Relaxed structures from a DFT study of MgZnO2 (Pmc21) with In on 3.12% of the Zn sites (6.6×10²⁰ cm⁻³); ordered alloy, periodic array of neutral dopants, at the undoped r2SCAN lattice

They can include metastable forms, forms that only their symmetry keeps from distorting, and reference structures, such as a clean host or a free molecule. Many lattices were held, and may come from another functional.

A doped cell (1 In, 32 Mg, 64 O and 31 Zn atoms), relaxed in r2SCAN on the undoped crystal's lattice:
128
Lattice="6.5291 0 10.3053 6.5291 0 -10.3053 6.5291 11.228 0" pbc="T T T"
In 8.161 1.869 -7.678
Mg 9.823 4.718 -7.727
Zn 11.427 7.484 -7.722
Mg 13.034 10.221 -7.726
O 6.449 0.869 -7.079
O 8.161 3.851 -7.108
O 9.795 6.557 -7.103
O 11.407 9.357 -7.13
Zn 11.433 3.747 -5.154
Mg 13.058 6.57 -5.15
Mg 6.493 0.925 -5.086
Mg 9.83 0.925 -5.086
Zn 8.161 3.788 -5.071
Mg 9.795 6.582 -5.133
Zn 11.418 9.347 -5.14
Zn 14.69 9.348 -5.137
O 4.879 1.867 -4.565
O 8.161 1.858 -4.632
O 11.431 7.471 -4.551
O 9.791 10.308 -4.552
O 6.514 4.707 -4.535
O 9.809 4.707 -4.535
O 8.161 7.477 -4.549
O 13.055 10.287 -4.527
Zn 4.89 1.878 -2.579
Zn 8.161 1.87 -2.593
Zn 11.433 1.878 -2.579
Mg 6.52 4.666 -2.561
Mg 9.803 4.666 -2.561
Mg 13.057 4.662 -2.589
Zn 8.161 7.485 -2.561
Zn 11.427 7.481 -2.564
Zn 14.69 7.478 -2.573
Mg 9.792 10.26 -2.586
Mg 13.057 10.254 -2.558
Mg 16.323 10.254 -2.558
O 3.263 0.909 -1.998
O 6.53 0.917 -1.998
O 9.792 0.917 -1.998
O 8.161 3.75 -2.01
O 4.889 3.755 -1.986
O 11.434 3.755 -1.986
O 6.529 6.533 -1.961
O 9.793 6.533 -1.961
O 13.06 6.526 -1.97
O 8.161 9.369 -1.981
O 11.419 9.364 -1.978
O 14.69 9.357 -1.975
Mg 3.289 0.934 -0.049
Mg 13.034 0.934 -0.049
Mg 6.533 0.954 -0.018
Mg 9.79 0.954 -0.018
Zn 4.896 3.748 0.001
Zn 8.161 3.747 -0.009
Zn 11.427 3.748 0.001
Zn 14.69 3.79 -0.039
Mg 6.53 6.572 0.008
Mg 9.792 6.572 0.008
Mg 13.058 6.576 -0.002
Mg 16.323 6.576 -0.002
Zn 8.161 9.357 0.005
Zn 11.427 9.354 0.007
Zn 14.69 9.354 0.012
Zn 17.954 9.354 0.007
O 1.632 1.854 0.537
O 4.893 1.856 0.579
O 8.161 1.862 0.57
O 11.43 1.856 0.579
O 3.26 4.699 0.612
O 6.529 4.695 0.601
O 9.793 4.695 0.601
O 13.062 4.699 0.612
O 4.896 7.473 0.594
O 8.161 7.478 0.598
O 11.426 7.473 0.594
O 14.69 7.471 0.595
O 6.531 10.317 0.616
O 9.792 10.317 0.616
O 13.056 10.316 0.6
O 16.325 10.316 0.6
Zn 4.963 1.881 2.562
Zn 8.161 1.874 2.562
Zn 11.36 1.881 2.562
Mg 6.534 4.663 2.574
Mg 9.789 4.663 2.574
Mg 13.029 4.718 2.578
Zn 8.161 7.48 2.587
Zn 11.425 7.484 2.583
Zn 14.69 7.496 2.585
Mg 9.818 10.221 2.579
Mg 13.064 10.27 2.573
Mg 16.317 10.27 2.573
O 3.344 0.869 3.227
O 6.546 0.911 3.181
O 9.777 0.911 3.181
O 4.89 3.754 3.155
O 8.161 3.752 3.153
O 11.432 3.754 3.155
O 6.528 6.531 3.182
O 9.794 6.531 3.182
O 13.057 6.557 3.202
O 8.161 9.374 3.172
O 11.445 9.357 3.175
O 14.69 9.372 3.163
Zn 8.161 3.745 5.144
Mg 6.539 0.949 5.152
Mg 9.784 0.949 5.152
Zn 11.419 3.747 5.152
Mg 9.794 6.57 5.155
Mg 13.056 6.582 5.172
Zn 11.434 9.347 5.166
Zn 14.69 9.354 5.152
O 4.914 1.867 5.74
O 8.161 1.865 5.729
O 6.531 4.698 5.748
O 9.792 4.698 5.748
O 8.161 7.468 5.742
O 11.421 7.471 5.754
O 9.797 10.287 5.778
O 13.061 10.308 5.753
Zn 8.161 1.869 7.709
Mg 9.795 4.662 7.716
Zn 11.425 7.481 7.742
Mg 13.06 10.26 7.719
O 6.531 0.909 8.307
O 8.161 3.753 8.3
O 9.792 6.526 8.336
O 11.433 9.364 8.327
